First-principles data

| compound | symmetry | method | remark | ΔH_mix relative to ScZn₂SbO₆ (R3) and ScZn₂SbS₆ (R3) [meV/atom] |
|---|---|---|---|---|
| ScZn₂SbS₃O₃ | P1, #1 | GGA-PBEsol | doubtful: the cell and its end members may not have kept one structure | 53.65 |